Crystal & Symmetry & Case & Theory & Remark & Result \\
\hline
ScZrAuZn & P4mm & Ta incorporated on the Zr sublattice, 1 in 8 & HSE12s & - & density of states N(E) averaged over approximately E$_{F}$ ± 0.4 eV 0.634 states/eV per atom \\
Fe$_{3}$Pd$_{4}$Ni & I4/mmm & - & PBEsol & - & density of states N(E) averaged over approximately E$_{F}$ ± 0.4 eV 0.855 states/eV per atom; spin polarisation of the electronic states near the Fermi level -58.22 %; maximum site-projected spin moment 3.168 Bohr magnetons \\
cubic BaFeO$_{3}$ & Pm-3m & Sb incorporated on the Fe sublattice, 1 in 7 & r2SCAN & - & density of states N(E) averaged over approximately E$_{F}$ ± 0.4 eV 0.120 states/eV per atom; spin polarisation of the electronic states near the Fermi level 55.28 %; total magnetization of the cell 25 Bohr magnetons; maximum site-projected spin moment 3.425 Bohr magnetons \\
Pt4Zn3Al & Fmmm & - & LDA & - & density of states N(E) averaged over approximately E$_{F}$ ± 0.4 eV 0.226 states/eV per atom \\
A15 Nb$_{3}$Au & - & Mo incorporated on the Au sublattice, 1 in 8 & AM05 & - & density of states N(E) averaged over approximately E$_{F}$ ± 0.4 eV 1.094 states/eV per atom \\
Ca$_{5}$Mg & P-6m2 & neutral H interstitial defect, 24-atom cell & r²SCAN+D3(BJ) & - & density of states N(E) averaged over approximately E$_{F}$ ± 0.4 eV 1.026 states/eV per atom \\
CaLa3In12 & P4/mmm & neutral La vacancy (site 1 of 2), 32-atom cell & r2SCAN & - & density of states N(E) averaged over approximately E$_{F}$ ± 0.4 eV 0.514 states/eV per atom \\
SrRh$_{6}$As$_{4}$ & P-6m2 & neutral C interstitial defect, 33-atom cell & r2SCAN & - & density of states N(E) averaged over approximately E$_{F}$ ± 0.4 eV 0.463 states/eV per atom \\
Ta$_{2}$CrRu & Fm-3m & Mn incorporated on the Ru sublattice, 1 in 8 & PBEsol & - & density of states N(E) averaged over approximately E$_{F}$ ± 0.4 eV 0.431 states/eV per atom \\
NbRu2Al & Fm-3m & - & r2SCAN & - & density of states N(E) averaged over approximately E$_{F}$ ± 0.4 eV 0.072 states/eV per atom \\
YNi$_{3}$Si$_{3}$ & I4/mmm & - & LDA & - & density of states N(E) averaged over approximately E$_{F}$ ± 0.4 eV 0.380 states/eV per atom \\
V$_{2}$NbTa$_{2}$C$_{5}$ & R-3m & neutral Nb on the vanadium site, 40-atom cell & HSE06 & doubtful: the cells may differ in a second way, such as a distortion that only some of them made, so their differences needn't come from the stated change & density of states N(E) averaged over approximately E$_{F}$ ± 0.4 eV 0.300 states/eV per atom \\
Ba2AgAuAs2 & P-6m2 & neutral Au vacancy, 24-atom cell & r2SCAN & - & density of states N(E) averaged over approximately E$_{F}$ ± 0.4 eV 0.191 states/eV per atom \\
Bi$_{2}$AsTe & R-3m & neutral As on the Bi site, 32-atom cell & LDA & - & density of states N(E) averaged over approximately E$_{F}$ ± 0.4 eV 0.502 states/eV per atom \\
In$_{2}$GaBSb$_{4}$ & Pmm2 & - & HISS & - & density of states N(E) averaged over approximately E$_{F}$ ± 0.4 eV 0.015 states/eV per atom \\
HfZrNb2N4 & P-1 & - & PBEsol & - & density of states N(E) averaged over approximately E$_{F}$ ± 0.4 eV 0.290 states/eV per atom \\
HfCu$_{2}$Al & P6$_{3}$/mmc & - & HSE06 & - & density of states N(E) averaged over approximately E$_{F}$ ± 0.4 eV 0.267 states/eV per atom \\
Mg$_{4}$Co & I4/m & - & PBEsol & - & density of states N(E) averaged over approximately E$_{F}$ ± 0.4 eV 0.537 states/eV per atom \\
RuNiGaAl & Pmmm & neutral Ga vacancy, 32-atom cell & PBEsol & - & density of states N(E) averaged over approximately E$_{F}$ ± 0.4 eV 0.276 states/eV per atom \\
Ba2Ga3Sn5 & P-4m2 & neutral Ba vacancy, 30-atom cell & r²SCAN+SOC & - & density of states N(E) averaged over approximately E$_{F}$ ± 0.4 eV 0.385 states/eV per atom \\
VNiP & P-62m & Cu incorporated on the Ni sublattice, 1 in 9 & r2SCAN & doubtful: the average over energy may be far from the value at the Fermi level itself, and can even change the other way & density of states N(E) averaged over approximately E$_{F}$ ± 0.4 eV 0.855 states/eV per atom \\
Sc$_{5}$As$_{4}$Se & I4/m & - & r²SCAN-L & - & density of states N(E) averaged over approximately E$_{F}$ ± 0.4 eV 0.250 states/eV per atom \\
Ba$_{2}$SrTaO$_{6}$ & P2$_{1}$/c & K incorporated on the Sr sublattice, 1 in 4 & HSE06 & - & density of states N(E) averaged over approximately E$_{F}$ ± 0.4 eV 0.546 states/eV per atom \\
CaPdPtGe2 & I-4m2 & neutral Ca vacancy, 25-atom cell & optB88-vdW & - & density of states N(E) averaged over approximately E$_{F}$ ± 0.4 eV 0.511 states/eV per atom \\